First-principles data

Calculations on the reaction O-H* + Ru(EtCp)2 → O-Ru(EtCp)* + EtCpH (Ru(EtCp)2 = bis(ethylcyclopentadienyl)ruthenium) at a full inhibitor layer of acetylacetone (enol) (bound by Hacac + OH* → C5H7O2* + H2O; 3.3 per nm²), less one molecule per cell, on OH-terminated amorphous HfO₂ (6.7 OH nm⁻²) (A = 1.19 nm², P = 10 Pa) with transition-state theory on rev-vdW-DF2//r2SCAN+rVV10 (remark: not checked against measurements; a higher saddle may lie on the way; from a constrained structure, not a true saddle; one patch of a glass that a learned potential made; with estimated vibrations) yield a log10 of the reverse rate constant in s⁻¹ at 250 °C of 8.0 and a log10 of the reaction probability per surface collision at 250 °C of -30.2. With r²SCAN, we obtain for an O atom (bonded to 2 In and 2 Zn; 3.06 Å from the defect) at interstitial H (charge -1; as H on metal; nearest metals Zn at 1.7 Å, Zn at 1.7 Å, Zn at 2.7 Å, In at 2.9 Å and Zn at 3.0 Å) in a-In–Ga–Zn–O with cation ratio In:Ga:Zn = 1:1:2 (remark: not checked against measurements; a learned potential made the glass; usually not the lowest form at this charge; without the cell's charged background, about 0.2 eV higher per unit of positive charge; with the core hole its sign may differ) an initial-state O 1s core-level shift (CLS) from the mean O binding energy in the defect-free film of 0.49 eV and a ΔEB(O 1s, initial state) with respect to the same site in the defect-free cell of -0.01 eV. Calculations on the reaction C5H7O2* + H2O → Hacac + OH* at a full inhibitor layer of acetylacetone (enol) (bound by Hacac + OH* → C5H7O2* + H2O; 3.1 per nm²) on OH-terminated amorphous Ta₂O₅ (4.7 OH nm⁻²) (simulation cell cross-section 1.27 nm²) with ωB97M-V//r2SCAN+rVV10 (remark: r2SCAN+rVV10 missed its lab check on layers' densities and losses; one patch of a glass that a learned potential made; the slab has a lower form) yield a reaction energy before product desorption, relative to the separated reactants of -0.38 eV, a ΔE, separated reactants → separated products of 1.25 eV, an overall reaction energy, separated reactants to separated products (annealed surface) of 1.07 eV and a reaction energy for desorption of the gaseous product of 1.63 eV. Calculations on the gas-phase reaction MoH(NMe2)3 → Mo(NMe2)2 + HNMe2 with r2SCAN-D4//PBE0-D3(BJ) (remark: not checked against measurements; the saddle lies below the separated products; a ground state's spin is unsure; the products need a change of spin) yield a one-step activation enthalpy at 298 K of 167.8 kJ/mol. With r2SCAN+rVV10, we obtain for the reaction WF6 → WF5* + F* (with one of the surface's OH pulled off it and onto the W in the product's settled form, so that the unit has no bond to the surface) on Cu2O(100) with 5.6 bridging OH per nm² (a model of copper's native oxide) (1.43 nm² cell) a transition-state Bader charge of the reacting Cu atom of 0.64 e, a transition-state Bader charge of the reacting O atom of -1.17 e, a transition-state Bader charge of the reacting W atom of 3.23 e and a transition-state Bader charge of the reacting F atom of -0.74 e. Calculations on Ta in place of one Si atom 0.4 Å below the Si-terminated TaSi2(10-12) surface with r2SCAN+rVV10 on rescaled rev-vdW-DF2 geometries (remark: the same calculation in rev-vdW-DF2 missed its lab check on pure metals) yield a reaction energy ΔE for host + Ta(s) → Ta-substituted host + Si(s) of 2.00 eV and an E_segr from a like site at 4.2 Å depth to this site (negative if exothermic) of 0.14 eV. With LAK on r2SCAN geometries, we obtain for a Ga atom (bonded to 4 O; 3.47 Å from the defect) at an O vacancy (charge 0; the missing O was bonded to 2 Ga and 1 Zn; nearest metals Ga at 1.4 Å, Ga at 1.6 Å, Zn at 1.7 Å, Ga at 3.1 Å and Ga at 3.5 Å) in a-In–Ga–Zn–O with cation ratio In:Ga:Zn = 1:1:4 (remark: such values missed their lab check; a learned potential made the glass) a gallium-71 quadrupolar coupling C_Q of 32.9 MHz. With HSE06 on r2SCAN geometries, we obtain for a Ga atom (bonded to 4 O; 2.49 Å from the defect) at interstitial H (charge -1; as a hydroxyl; nearest metals Ga at 2.5 Å, Zn at 2.5 Å, In at 2.6 Å, In at 2.6 Å and Zn at 3.3 Å) in amorphous InGaZnO4 (cooled at 3 K/ps) (remark: such values missed their lab check; a learned potential made the glass; it may ionize in a larger cell; metals trap two of the electrons, and in HSE06 such forms are almost never as stable as charge +1) a gallium-71 quadrupolar coupling C_Q of -7.2 MHz.